1. Ga4AlSb5 [R3m], Al vacancy: HSE06 (remark: further charges may be stable) (3-/2-) triple acceptor level above the valence band 0.76 eV, (3-/2-) triple acceptor level below the conduction band 0.20 eV